First-principles data

Task: estimate the ωB97M-V//r²SCAN+rVV10 result for the reaction Zr* + PEt3(g) → Zr(PEt3)* at a top Zr atom (originally bonded to 6 F; already out on the surface, 6.4 Å from its lattice site) on surface-fluorinated monoclinic ZrO₂(-111) (F coverage: 18.0 atoms/nm²) (rebuilt surface structure, A_cell = 1.33 nm²) (remark: not checked against measurements; a state may be metastable; the surface has many rebuilt forms, and lower ones may exist; the surface is metastable, as it has a lower form).
Answer: ΔE_uptake of the ligand -1.99 eV

Task: estimate the ωB97M-V//r²SCAN+rVV10 result for the reaction Sc(CF3COO)2* + F* + CF3COOH(g) → Sc(CF3COO)3* + HF(g) at a top Sc atom (originally bonded to 5 F) on fivefold site of ScF₃(100) (1.62 nm² surface cell) (remark: not checked against measurements; a state may be metastable; includes a rearrangement of the surface).
Answer: ΔE_uptake of the ligand -0.16 eV

Task: estimate the RPBE//r²SCAN+rVV10 result for the reaction Hf(NH2)* + F* + NH3(g) → Hf(NH2)2* + HF(g) at a top Hf atom (originally bonded to 6 F) on HfF₄ (100) surface (1.52 nm² surface cell) (remark: not checked against measurements).
Answer: ΔE_uptake of the ligand 0.95 eV

Q: What does HSE06-D3(BJ)//r²SCAN+rVV10 give for the reaction Ga* + F* + HI(g) → GaI* + HF(g) at the added Ga atom (originally bonded to 6 F) on GaF3(01-12) with one added GaF3 unit (2.01 nm² cell) (remark: not checked against measurements)?
A: The ΔE_uptake of the ligand is -0.65 eV.